Computed values

Task: estimate the PBEsol+D3(BJ) result for CaSnS3 [Pnma] (remark: doubtful: it includes the strain energy of another functional's geometry).
Answer: enthalpy of formation -1.22 eV atom⁻¹

Task: estimate the PBEsol result for Ti2Nb2CN3 [Imm2].
Answer: average volume per atom 10.1 Å3/atom

Task: estimate the r²SCAN+D3(BJ) result for RbLiCl2 [P4/nmm] (+2.4% uniaxial strain along [001]).
Answer: static relative permittivity 6.6

Q: What does PBEsol+DMFT give for Hf5TiSn2 [I4/mmm]?
A: The theoretical E_gap is 0.00 eV.